When triclinic Ga$_{2}$GeSe$_{6}$Sr (No. 1) is calculated with HSEsol, the calculated least direct gap is 2.83 eV, the density is 4.91 g/cm³ and the energy above competing phases is 48 meV/atom.
We ran HSE on monoclinic H$_{6}$Li$_{2}$O$_{6}$Pt (No. 5) and found that its calculated least direct gap is 4.13 eV.
When orthorhombic AgCl$_{3}$Mn (No. 36) is calculated with HSE, the calculated least direct gap is 3.78 eV.
When tetragonal Br$_{2}$ClCsSr (No. 132) is calculated with r2SCAN+rVV10, the calculated least direct gap is 5.27 eV.
When Hf2ICl5 (Amm2) is calculated with HSE, the calculated least direct gap is 0.82 eV.
We ran r²SCAN on Na2Zr(PO4)2 (P-3) and found that its calculated least direct gap is 5.16 eV.
We ran HSE on orthorhombic Cl$_{7}$GaPb$_{2}$ (No. 31) and found that its calculated least direct gap is 4.90 eV.
When Na4ClF5 (R-3m) is calculated with HSE, the calculated least direct gap is 3.91 eV.
When cubic F$_{8}$PaSc (No. 221) is calculated with HSE, the calculated least direct gap is 5.89 eV.
We ran HSE on orthorhombic Be$_{2}$H$_{6}$Mg (No. 22) and found that its calculated least direct gap is 6.42 eV.
When rhombohedral KLaO$_{2}$ (No. 166) is calculated with HSE, the calculated least direct gap is 5.24 eV, the density is 4.69 g/cm³ and the energy above competing phases is -101 meV/atom. In experiments on it, the density is 4.68 g/cm³ (α-NaFeO2 type, powder, directly measured, not X-ray density).
When SiPO3N (R3) is calculated with r²SCAN, the calculated least direct gap is 5.64 eV.
When K5As2 (R-3m) is calculated with HSE, the calculated least direct gap is 0.39 eV.
When tetragonal MnO$_{2}$Rb (No. 122) is calculated with HSE, the calculated least direct gap is 0.91 eV.
When tetragonal Cd$_{2}$S$_{4}$Si (No. 121) is calculated with r²SCAN, the calculated least direct gap is 3.08 eV.
We ran HSE on tetragonal CdF$_{6}$Pb$_{2}$ (No. 139) and found that its calculated least direct gap is 5.00 eV.